DFT results

At the r²SCAN+D3(BJ) level, CuCdGaS3 (space group Cm) (ordered P1 structure with 57% unlike-atom pairs) shows a volume of 20.4 Å³ per atom.